Simulation summary

Calculations on Gd2 O7 Zr2 (space group Fd-3m) with r2SCAN yield a bulk modulus of 177 GPa. As measured, it has a bulk modulus of 178 GPa (pyrochlore).
With r²SCAN+U+rVV10, we obtain for Br1 Mn2 O6 Sb3 (space group P2/c) a net moment of 0.00 μB/atom.
Calculations on Cu3 La1 O12 Ru4 (space group Im-3) with PBEsol yield a density of 7.52 g/cm³, an energy above competing phases of 29 meV/atom and a states at Fermi level of 0.82 per eV per atom.
With r2SCAN, we obtain for Au2 Na1 Zn3 (space group P6/mmm) a bulk modulus of 78 GPa.
With HSE06, we obtain for Cu2 S2 Se2 Si1 Zn1 (space group Pc) a computed least direct gap of 2.59 eV.
With DD-RSH-CAM with spin-orbit coupling, we obtain for O12 Sc6 W1 (space group R-3) a computed band gap of 5.59 eV.
With HSE06, we obtain for Ba2 N3 Ta1 (space group C2/c) a computed least direct gap of 3.01 eV and a computed band gap with spin-orbit coupling of 2.98 eV.
With r²SCAN+U, we obtain for the (010) face of Li4 Mn3 Ni3 O16 W2 (space group Cm) (on: anion) an adsorption energy of H on an anion of -1.42 eV.
With r2SCAN, we obtain for the (0001) face of ordered Hg0.0625Zn0.9375GeO3 (space group R3) a surface energy of 0.55 J/m2.
Calculations on Ca2 F2 O2 (space group P-3m1) with r²SCAN+rVV10 yield a mean electron mass of 1.18 m_e.
Calculations on β-NaFeO2-type MgSiN2 with derived from HSE06, and from the study of doping limits (r²SCAN, against HSE06's band edges) yield a span between the two doping limits of 4.07 eV.
With r2SCAN, we obtain for H1 La15 Ni20 O10 P20 (space group I4) (no spin) a computed band gap of 0.00 eV.
With r2SCAN, we obtain for Cu2 S4 Si1 Zn1 (space group Pc) a density of 4.04 g/cm³, an energy above competing phases of -17 meV/atom and a cohesive energy of 3.89 eV/atom. When Cu2 S4 Si1 Zn1 (orthorhombic wurtz-stannite, Pmn21) is measured, the density is 3.97 g/cm³ (calculated from X-ray cell).
With RPBE, we obtain for Ge2 W1 (space group I4/mmm) (remark: on (101)) a potential of zero charge in RPBE of 0.00 V and a double layer's capacitance in RPBE of 14.1 μF/cm².
With HSE06, we obtain for ordered Ag2Te0.5Se2.5 (space group P-1) a computed band gap of 0.54 eV.
Calculations on the (10-11) face of Si1 Ta2 V3 (space group P6_3/mmc) with PBEsol yield a surface energy of 2.90 J/m2.